* Ga2TiO5 (P21): DFT (r2SCAN) elastic stiffness C44 106 GPa, elastic stiffness C55 63.1 GPa, elastic stiffness C66 75.7 GPa, elastic stiffness C15 7.2 GPa, elastic stiffness C25 -19.0 GPa, elastic stiffness C35 -3.2 GPa
* Hf3Au2In3 (P-62m): DFT (r2SCAN) elastic stiffness C11 174 GPa, elastic stiffness C12 88.9 GPa, elastic stiffness C13 99.8 GPa, elastic stiffness C33 165 GPa, elastic stiffness C44 72.7 GPa
* VFe2Pt9 (P4/mmm): DFT (r2SCAN) elastic stiffness C11 357 GPa, elastic stiffness C12 199 GPa, elastic stiffness C13 202 GPa, elastic stiffness C33 349 GPa, elastic stiffness C44 126 GPa, elastic stiffness C66 120 GPa
* Y5Sc4 (I4/mmm): DFT (r2SCAN) elastic stiffness C11 84.1 GPa, elastic stiffness C12 14.0 GPa, elastic stiffness C13 32.7 GPa, elastic stiffness C33 61.8 GPa, elastic stiffness C44 36.6 GPa, elastic stiffness C66 12.3 GPa
* BaHf2F10 (C2/c): DFT (r2SCAN) elastic stiffness C46 -7.0 GPa
* C2H10N2O12S4Zn3 (C2/c): r2SCAN+rVV10 elastic stiffness C44 20.5 GPa, elastic stiffness C55 14.7 GPa, elastic stiffness C66 8.2 GPa, elastic stiffness C15 5.4 GPa, elastic stiffness C25 3.2 GPa, elastic stiffness C35 0.1 GPa
* Y5Sc5Sn6 (Amm2): DFT (r2SCAN) elastic stiffness C11 135 GPa, elastic stiffness C12 24.1 GPa, elastic stiffness C13 26.0 GPa, elastic stiffness C22 156 GPa, elastic stiffness C23 50.2 GPa, elastic stiffness C33 158 GPa
* CsOH (Pnma): DFT (r2SCAN) elastic stiffness C44 7.3 GPa, elastic stiffness C55 13.8 GPa, elastic stiffness C66 16.2 GPa
* SrCa2Cu2Si2 (R-3m): DFT (r2SCAN) elastic stiffness C11 111 GPa, elastic stiffness C12 22.0 GPa, elastic stiffness C13 29.9 GPa, elastic stiffness C33 23.4 GPa, elastic stiffness C44 31.5 GPa, elastic stiffness C14 5.3 GPa
* LiPd (P-6m2): DFT (r2SCAN) elastic stiffness C11 175 GPa, elastic stiffness C12 88.4 GPa, elastic stiffness C13 38.5 GPa, elastic stiffness C33 132 GPa, elastic stiffness C44 22.1 GPa
* Ba3Bi2O (Cmcm): r2SCAN+rVV10 elastic stiffness C44 20.2 GPa, elastic stiffness C55 12.7 GPa, elastic stiffness C66 26.9 GPa
* Co8Ga (I4/mmm): DFT (r2SCAN) elastic stiffness C11 358 GPa, elastic stiffness C12 74.9 GPa, elastic stiffness C13 164 GPa, elastic stiffness C33 257 GPa, elastic stiffness C44 143 GPa, elastic stiffness C66 42.2 GPa
* Ba3Pt2Bi4 (C2/m): r2SCAN+rVV10 elastic stiffness C46 2.9 GPa
* Cs2S3 (Cmc21): r2SCAN+rVV10 elastic stiffness C44 6.7 GPa, elastic stiffness C55 9.8 GPa, elastic stiffness C66 11.9 GPa
* BaSb2As (C2/m): r2SCAN+rVV10 elastic stiffness C44 15.9 GPa, elastic stiffness C55 25.4 GPa, elastic stiffness C66 28.0 GPa, elastic stiffness C15 1.5 GPa, elastic stiffness C25 -4.1 GPa, elastic stiffness C35 4.0 GPa
* Y3CoGa3 (C2/m): DFT (r2SCAN) elastic stiffness C44 50.2 GPa, elastic stiffness C55 46.7 GPa, elastic stiffness C66 50.8 GPa, elastic stiffness C15 -6.1 GPa, elastic stiffness C25 7.4 GPa, elastic stiffness C35 -2.2 GPa
* KHCl2 (I4/mcm): r2SCAN+rVV10 elastic stiffness C11 37.9 GPa, elastic stiffness C12 18.1 GPa, elastic stiffness C13 10.7 GPa, elastic stiffness C33 23.6 GPa, elastic stiffness C44 8.3 GPa, elastic stiffness C66 18.4 GPa
* Ca4Pd2PtAg (R-3m): DFT (r2SCAN) elastic stiffness C11 94.4 GPa, elastic stiffness C12 43.7 GPa, elastic stiffness C13 40.1 GPa, elastic stiffness C33 97.9 GPa, elastic stiffness C44 25.9 GPa, elastic stiffness C14 0.0 GPa
* C10H12S4 (P-1): r2SCAN+rVV10 elastic stiffness C24 3.0 GPa, elastic stiffness C25 0.8 GPa, elastic stiffness C26 -2.3 GPa, elastic stiffness C34 -2.1 GPa, elastic stiffness C35 2.3 GPa, elastic stiffness C36 -1.4 GPa
* La6MgAg5 (Immm): DFT (r2SCAN) elastic stiffness C44 20.5 GPa, elastic stiffness C55 10.5 GPa, elastic stiffness C66 25.4 GPa
* Zr3Rh4 (R-3): DFT (r2SCAN) elastic stiffness C11 248 GPa, elastic stiffness C12 156 GPa, elastic stiffness C13 135 GPa, elastic stiffness C33 276 GPa, elastic stiffness C44 7.9 GPa, elastic stiffness C14 -1.1 GPa
* AsTeSe (C2/m): r2SCAN+rVV10 elastic stiffness C11 38.1 GPa, elastic stiffness C12 10.6 GPa, elastic stiffness C13 20.4 GPa, elastic stiffness C22 76.5 GPa, elastic stiffness C23 18.6 GPa, elastic stiffness C33 59.4 GPa
* Sr3Al2Ge2 (Immm): DFT (r2SCAN) elastic stiffness C11 115 GPa, elastic stiffness C12 15.7 GPa, elastic stiffness C13 20.2 GPa, elastic stiffness C22 77.3 GPa, elastic stiffness C23 22.9 GPa, elastic stiffness C33 91.9 GPa
* Y7Fe2Se2 (Imm2): DFT (r2SCAN) elastic stiffness C44 29.7 GPa, elastic stiffness C55 44.9 GPa, elastic stiffness C66 44.5 GPa
* RhPS4 (P-1): r2SCAN+rVV10 elastic stiffness C24 4.5 GPa, elastic stiffness C25 -0.3 GPa, elastic stiffness C26 -2.8 GPa, elastic stiffness C34 2.4 GPa, elastic stiffness C35 3.7 GPa, elastic stiffness C36 0.7 GPa
* tetragonal MnCuAs: DFT (r2SCAN) elastic stiffness C11 141 GPa, elastic stiffness C12 25.6 GPa, elastic stiffness C13 71.2 GPa, elastic stiffness C33 183 GPa, elastic stiffness C44 34.7 GPa, elastic stiffness C66 20.9 GPa
* Cu2CdSnTe2S2 (Fmm2): r2SCAN+rVV10 elastic stiffness C11 96.7 GPa, elastic stiffness C12 30.8 GPa, elastic stiffness C13 52.7 GPa, elastic stiffness C22 104 GPa, elastic stiffness C23 49.3 GPa, elastic stiffness C33 79.5 GPa
* V7Pd (I4/mmm): DFT (r2SCAN) elastic stiffness C11 278 GPa, elastic stiffness C12 182 GPa, elastic stiffness C13 146 GPa, elastic stiffness C33 323 GPa, elastic stiffness C44 55.5 GPa, elastic stiffness C66 98.6 GPa
* Mg2Ti3O8 (P63mc): DFT (r2SCAN) elastic stiffness C11 342 GPa, elastic stiffness C12 126 GPa, elastic stiffness C13 84.0 GPa, elastic stiffness C33 184 GPa, elastic stiffness C44 41.8 GPa
* CuFeV4O12 (C2): r2SCAN+U elastic stiffness C11 117 GPa, elastic stiffness C12 50.2 GPa, elastic stiffness C13 51.0 GPa, elastic stiffness C22 93.3 GPa, elastic stiffness C23 47.2 GPa, elastic stiffness C33 109 GPa
* SrCuSbSe3 (P21/m): r2SCAN+rVV10 elastic stiffness C46 -0.6 GPa
* NdMnPO (P4/nmm): DFT (r2SCAN) elastic stiffness C11 178 GPa, elastic stiffness C12 43.2 GPa, elastic stiffness C13 48.2 GPa, elastic stiffness C33 110 GPa, elastic stiffness C44 33.9 GPa, elastic stiffness C66 63.1 GPa